[DFT-PBEsol] ScLiS2 [R-3m], phosphorus at the sulfur position (PS), site fraction 1/14 (remark: doubtful: it includes the strain energy of another functional's geometry): substitution energy = 3.10 eV
[DFT-PBEsol] gamma-copper monoiodide [F-43m], bromine at the iodine position (BrI), site fraction 1/16: substitution energy = -0.05 eV
[PBE+D3(BJ)] W2SSe3 [P3m1], tellurium at the sulfur position (TeS), site fraction 1/4: substitution energy = 1.32 eV
[DFT-PBE] chalcopyrite NaPN2, antimony at the phosphorus position (SbP), site fraction 1/8: substitution energy = 4.56 eV
[PET-MAD-S 1.6+D3(BJ) (machine-learned potential)] cubic perovskite caesium calcium chloride [Pm-3m], sodium at the calcium position (NaCa), site fraction 1/7: substitution energy = 3.60 eV
[MACE-MPA-0 (machine-learned potential)] NbAsP [C2/m], Se substituting for P, 1 in 12: substitution energy = 0.35 eV
[optB88-vdW] TiHfSSe3 [P3m1], arsenic at the selenium position (AsSe) (site 3 of 3), site fraction 1/12 (remark: doubtful: it includes the strain energy of another functional's geometry): substitution energy = 1.65 eV
[PET-OMat-S (machine-learned potential)] SnAlSrH [P3m1], silicon at the tin position (SiSn), site fraction 1/9: substitution energy = 0.19 eV
[DFT-PBEsol] RbYOS [Pmm2], Se substituting for S, 1 in 8: substitution energy = 0.36 eV
[rSCAN] cobalt sulfoantimonide [P213], chlorine at the sulfur position (ClS), site fraction 1/8 (remark: doubtful: it includes the strain energy of another functional's geometry): substitution energy = 0.99 eV
[DFT-PBE] Pd3Ti2Si2 [R3m], tungsten at the titanium position (WTi) (11-fold site), site fraction 1/8 (remark: doubtful: it includes the strain energy of another functional's geometry): substitution energy = 2.93 eV
[PBEsol+D3(BJ)] elemental selenium [P3121], substitutional silicon impurity (SiSe), site fraction 1/27 (remark: doubtful: it includes the strain energy of another functional's geometry): substitution energy = 0.06 eV
[DFT-r2SCAN] Si4CGe3 [R3m], Co substituting for Si (next to 1 C), 1 in 16: substitution energy = 1.36 eV
[DFT-PBEsol] diplatinum silicide [I4/mmm], zinc at the silicon position (ZnSi), site fraction 1/8: substitution energy = 1.03 eV
[DFT-r2SCAN] Ni2CoFeB4 [Pm], manganese at the iron position (MnFe), site fraction 1/4: substitution energy = -0.16 eV
[DFT-r2SCAN] FeCrB4 [P-6m2], nickel at the iron position (NiFe), site fraction 1/4 (remark: doubtful: it includes the strain energy of another functional's geometry): substitution energy = 0.31 eV